First-principles data

transition-state theory on HSE06-D3(BJ)//r2SCAN+rVV10 run on Si0.5Ge0.5(100)-(2×1) with its dimer atoms each bearing one H, etch step Cl2(g) → Cl (on a further Ge) + Cl (on a further Si), with the surface's Ge-Si parted (the first reaction of Cl2 near the Ge-Si dimer bond of (*Si)2(*SiH)GeH), 1.22 nm² cell, Ge site starting with one 1.54 Å bond to H and 2.40, 2.41 and 2.44 Å bonds to Si (remark: r2SCAN+rVV10 missed its lab check on barriers; another bond may react more easily; one random arrangement of the alloy) finished: log10 of the rate of crossing the barrier in s⁻¹ (from the gas at 1 Torr, per free site, 25 °C) = -2.6, log10 of the rate of crossing the barrier in s⁻¹ (from the gas at 1 Torr, per free site, 250 °C) = -0.4, log10 of the rate of crossing the barrier in s⁻¹ (from the gas at 1 Torr, per free site, 600 °C) = 0.9, log10 of the rate constant of crossing the barrier in s⁻¹ (from the adsorbed state, 25 °C) = 3.4, log10 of the rate constant of crossing the barrier in s⁻¹ (from the adsorbed state, 250 °C) = 7.1, log10 of the rate constant of crossing the barrier in s⁻¹ (from the adsorbed state, 600 °C) = 9.0
transition-state theory on r2SCAN+rVV10 run on clean Si(001)-2×1, reaction Si3H8(g) → Si3H7* + H* (dissociative adsorption) at the two atoms of one dimer (bare Si and bare Si), 2.36 nm² cell (remark: this method missed its lab check on barriers; a lower path may exist) finished: log10 of the rate of crossing the barrier in s⁻¹ (from the gas at 1 Torr, per free site, 400 °C) = 3.8, log10 of the rate of crossing the barrier in s⁻¹ (from the gas at 1 Torr, per free site, 600 °C) = 2.9, log10 of the rate of crossing the barrier in s⁻¹ (from the gas at 1 Torr, per free site, 800 °C) = 2.4, log10 of the rate of crossing the barrier in s⁻¹ (from the gas at 1 Torr, per free site, 1000 °C) = 2.1, log10 of the rate constant of crossing the barrier in s⁻¹ (from the adsorbed state, 400 °C) = 10.4, log10 of the rate constant of crossing the barrier in s⁻¹ (from the adsorbed state, 600 °C) = 10.7
transition-state theory on HSE06-D3(BJ)//r2SCAN+rVV10 run on bare a-InGaZnO4, etch step *ZnBr + HBr(g) → *ZnBr-Br + H (on 1 O) (HBr splitting its H-Br bond; once the site has reacted with 1 HBr), at a site with one Zn that starts bonded to O at 1.95, O at 2.03, O at 2.04 and Br at 2.41 Å, 1.16 nm² cell (remark: not checked against measurements; a barrierless path may exist; one patch of a glass that a learned potential made) finished: log10 of the rate of crossing the barrier in s⁻¹ (from the gas at 1 Torr, per free site, 600 °C) = 4.2
transition-state theory on HSE06-D3(BJ)//r2SCAN+rVV10 with a CCSD(T) cluster correction run on H-covered diamond(111), reaction H(g) + H* → H2(g) (abstraction by a radical) at a surface C atom, 0.88 nm² cell (remark: r2SCAN+rVV10 missed its lab check on barriers) finished: log10 of the rate of crossing the barrier in s⁻¹ (from the gas at 1 Torr, per free site, 700 °C) = 4.2, log10 of the rate of crossing the barrier in s⁻¹ (from the gas at 1 Torr, per free site, 900 °C) = 4.4, log10 of the rate of crossing the barrier in s⁻¹ (from the gas at 1 Torr, per free site, 1100 °C) = 4.6
transition-state theory on RPBE//r2SCAN+rVV10 run on OH-terminated α-cristobalite SiO2(101), 4.9 single SiOH/nm², reaction O-SiH3* + N2H4 → O-SiH2(NHNH2)* + H2 (co-reactant's ligand exchange; following O-H* + SiH3(NiPr2) → O-SiH3* + HNiPr2; the grafted Si is bonded to one O of the surface), in-plane supercell area 1.63 nm² (remark: r2SCAN+rVV10 missed its lab check on barriers; a higher saddle may lie on the way) finished: log10 of the rate of crossing the barrier in s⁻¹ (from the gas at 1 Torr, per free site, 100 °C) = -14.2, log10 of the rate of crossing the barrier in s⁻¹ (from the gas at 1 Torr, per free site, 200 °C) = -11.2, log10 of the rate of crossing the barrier in s⁻¹ (from the gas at 1 Torr, per free site, 300 °C) = -9.2, log10 of the rate of crossing the barrier in s⁻¹ (from the gas at 1 Torr, per free site, 400 °C) = -7.8, log10 of the rate constant of crossing the barrier in s⁻¹ (from the adsorbed state, 100 °C) = -7.4, log10 of the rate constant of crossing the barrier in s⁻¹ (from the adsorbed state, 200 °C) = -3.4
transition-state theory on r2SCAN+rVV10 run on Ge(110) surface with each topmost Ge atom bonded to one H atom, etch step (*Ge)(*GeH)2GeH + HCl(g) → (*Ge)(*GeH)2GeCl + H2(g) (HCl replacing H), A_cell = 1.36 nm² (remark: this method missed its lab check on barriers) finished: log10 of the rate of crossing the barrier in s⁻¹ (from the gas at 1 Torr, per free site, 25 °C) = -16.2, log10 of the rate of crossing the barrier in s⁻¹ (from the gas at 1 Torr, per free site, 250 °C) = -7.8, log10 of the rate of crossing the barrier in s⁻¹ (from the gas at 1 Torr, per free site, 600 °C) = -3.2, log10 of the rate constant of crossing the barrier in s⁻¹ (from the adsorbed state, 25 °C) = -9.5
transition-state theory on RPBE//r2SCAN+rVV10 run on β-Si3N4(0001) with 6.0 NH2 and 6.0 NH per nm², reaction N-AlEt2* + NH3 → N-AlEt(NH2)* + C2H6 (co-reactant's ligand exchange; following N-H* + AlEt3 → N-AlEt2* + C2H6; the grafted Al is bonded to one N and two NH2 of the surface), 1.50 nm² cell (remark: r2SCAN+rVV10 missed its lab check on barriers; a higher saddle may lie on the way; a lower path may exist) finished: log10 of the rate of crossing the barrier in s⁻¹ (from the gas at 1 Torr, per free site, 100 °C) = -21.6, log10 of the rate of crossing the barrier in s⁻¹ (from the gas at 1 Torr, per free site, 200 °C) = -16.6, log10 of the rate of crossing the barrier in s⁻¹ (from the gas at 1 Torr, per free site, 300 °C) = -13.3, log10 of the rate of crossing the barrier in s⁻¹ (from the gas at 1 Torr, per free site, 400 °C) = -10.9
transition-state theory on RPBE//r2SCAN+rVV10 run on bare Si(001)-2×1 surface with one Ga atom buried just below the reaction site, reaction AsH3(g) → AsH2* + H* (dissociative adsorption) at the two atoms of one dimer (bare Si and bare Si), in-plane supercell area 2.36 nm² (remark: r2SCAN+rVV10 missed its lab check on barriers) finished: log10 of the rate of crossing the barrier in s⁻¹ (from the gas at 1 Torr, per free site, 400 °C) = 1.1, log10 of the rate of crossing the barrier in s⁻¹ (from the gas at 1 Torr, per free site, 600 °C) = 1.4, log10 of the rate of crossing the barrier in s⁻¹ (from the gas at 1 Torr, per free site, 800 °C) = 1.7, log10 of the rate of crossing the barrier in s⁻¹ (from the gas at 1 Torr, per free site, 1000 °C) = 1.9
transition-state theory on rev-vdW-DF2//r2SCAN+rVV10 run on clean Si(001)-2×1, with one As atom just under the site, reaction GeH4(g) → GeH3* + H* (dissociative adsorption) at the two atoms of one dimer (bare Si and bare Si), 2.36 nm² cell (remark: r2SCAN+rVV10 missed its lab check on barriers) finished: log10 of the rate of crossing the barrier in s⁻¹ (from the gas at 1 Torr, per free site, 400 °C) = 2.0, log10 of the rate of crossing the barrier in s⁻¹ (from the gas at 1 Torr, per free site, 600 °C) = 2.3, log10 of the rate of crossing the barrier in s⁻¹ (from the gas at 1 Torr, per free site, 800 °C) = 2.5, log10 of the rate of crossing the barrier in s⁻¹ (from the gas at 1 Torr, per free site, 1000 °C) = 2.6, log10 of the rate constant of crossing the barrier in s⁻¹ (from the adsorbed state, 400 °C) = 9.2, log10 of the rate constant of crossing the barrier in s⁻¹ (from the adsorbed state, 600 °C) = 9.9
transition-state theory on HSE06-D3(BJ)//r2SCAN+rVV10 run on clean GaN(0001)-(2×2) with Ga adatoms, reaction NH3(g) → NH2* + H* (dissociative adsorption; NH2 goes to the Ga rest atom and H to the Ga adatom) at an adatom and the nearest rest atom (bare Ga and bare Ga), in-plane supercell area 1.05 nm² (remark: r2SCAN+rVV10 missed its lab check on barriers) finished: log10 of the rate of crossing the barrier in s⁻¹ (from the gas at 1 Torr, per free site, 900 °C) = 4.9, log10 of the rate of crossing the barrier in s⁻¹ (from the gas at 1 Torr, per free site, 1100 °C) = 4.6, log10 of the rate constant of crossing the barrier in s⁻¹ (from the adsorbed state, 700 °C) = 6.7, log10 of the rate constant of crossing the barrier in s⁻¹ (from the adsorbed state, 900 °C) = 7.8, log10 of the rate constant of crossing the barrier in s⁻¹ (from the adsorbed state, 1100 °C) = 8.5
transition-state theory on HSE06-D3(BJ)//r2SCAN+rVV10 run on bare (0001) face of alpha-phase Al2O3, etch step *AlF + HF(g) → *AlF-F + H (on 1 O) (HF splitting its H-F bond; once the site has reacted with 1 HF), 1.37 nm² slab cell (remark: not checked against measurements; a barrierless path may exist) finished: log10 of the rate of crossing the barrier in s⁻¹ (from the gas at 1 Torr, per free site, 250 °C) = 2.4, log10 of the rate of crossing the barrier in s⁻¹ (from the gas at 1 Torr, per free site, 600 °C) = 2.1, log10 of the rate constant of crossing the barrier in s⁻¹ (from the adsorbed state, 25 °C) = 2.9, log10 of the rate constant of crossing the barrier in s⁻¹ (from the adsorbed state, 250 °C) = 6.6, log10 of the rate constant of crossing the barrier in s⁻¹ (from the adsorbed state, 600 °C) = 8.6
transition-state theory on r2SCAN+rVV10 run on Si0.75Ge0.25 (001) 2x1, clean, fully strained to Si, in-plane strain −1.0%, reaction GeH4(g) → GeH3* + H* (dissociative adsorption) at the two atoms of one dimer (bare Ge and bare Ge), in-plane supercell area 2.36 nm² (remark: this method missed its lab check on barriers; one random arrangement of the alloy) finished: log10 of the rate of crossing the barrier in s⁻¹ (from the gas at 1 Torr, per free site, 400 °C) = 1.1, log10 of the rate of crossing the barrier in s⁻¹ (from the gas at 1 Torr, per free site, 600 °C) = 1.7, log10 of the rate of crossing the barrier in s⁻¹ (from the gas at 1 Torr, per free site, 800 °C) = 2.0, log10 of the rate of crossing the barrier in s⁻¹ (from the gas at 1 Torr, per free site, 1000 °C) = 2.3, log10 of the rate constant of crossing the barrier in s⁻¹ (from the adsorbed state, 400 °C) = 7.8, log10 of the rate constant of crossing the barrier in s⁻¹ (from the adsorbed state, 600 °C) = 8.9
transition-state theory on ωB97M-V//r2SCAN+rVV10 run on otherwise H-covered 4H-SiC(11-20), reaction NH3(g) → NH2* + H* (dissociative adsorption; NH2 goes to the Si atom and H to the C atom) at two bonded surface atoms (bare Si and bare C), 1.07 nm² cell (remark: r2SCAN+rVV10 missed its lab check on barriers) finished: log10 of the rate of crossing the barrier in s⁻¹ (from the gas at 1 Torr, per free site, 1600 °C) = 4.8, log10 of the rate constant of crossing the barrier in s⁻¹ (from the adsorbed state, 1100 °C) = 10.9, log10 of the rate constant of crossing the barrier in s⁻¹ (from the adsorbed state, 1350 °C) = 11.2, log10 of the rate constant of crossing the barrier in s⁻¹ (from the adsorbed state, 1600 °C) = 11.4
transition-state theory on r2SCAN+rVV10 run on hydroxylated anatase TiO2(001), with 4.7 terminal OH per nm², reaction O-TiCl3* + H2O → O-TiCl2(OH)* + HCl (co-reactant's ligand exchange; following O-H* + TiCl4 → O-TiCl3* + HCl; the grafted Ti is bonded to one O and one OH of the surface), 1.28 nm² cell (remark: this method missed its lab check on barriers; a higher saddle may lie on the way; the barrier may be largely the molecule's release from another site) finished: log10 of the rate of crossing the barrier in s⁻¹ (from the gas at 1 Torr, per free site, 200 °C) = 2.2, log10 of the rate of crossing the barrier in s⁻¹ (from the gas at 1 Torr, per free site, 300 °C) = 2.2, log10 of the rate of crossing the barrier in s⁻¹ (from the gas at 1 Torr, per free site, 400 °C) = 2.1, log10 of the rate constant of crossing the barrier in s⁻¹ (from the adsorbed state, 100 °C) = 0.2, log10 of the rate constant of crossing the barrier in s⁻¹ (from the adsorbed state, 200 °C) = 2.7, log10 of the rate constant of crossing the barrier in s⁻¹ (from the adsorbed state, 300 °C) = 4.4
transition-state theory on r2SCAN+rVV10 run on hydroxylated cubic bixbyite In2O3(111) with 3.4 bridging OH groups per nm², reaction O-H* + InCp → O-In* + CpH (first ligand exchange), in-plane supercell area 1.78 nm² (remark: this method missed its lab check on barriers; a higher saddle may lie on the way; a lower path may exist) finished: log10 of the rate of crossing the barrier in s⁻¹ (from the gas at 1 Torr, per free site, 400 °C) = 1.9, log10 of the rate constant of crossing the barrier in s⁻¹ (from the adsorbed state, 100 °C) = -4.7, log10 of the rate constant of crossing the barrier in s⁻¹ (from the adsorbed state, 200 °C) = -0.9, log10 of the rate constant of crossing the barrier in s⁻¹ (from the adsorbed state, 300 °C) = 1.5, log10 of the rate constant of crossing the barrier in s⁻¹ (from the adsorbed state, 400 °C) = 3.3